Computed values

r²SCAN predicts that Hf4RhCd [P4/mmm] (in the Hf4RhIn lattice) has a ρ(300 K) of 33.6 μΩ cm.

r²SCAN gives TaNbAl4 [F-43m] a ρ(300 K) of 26.2 μΩ cm.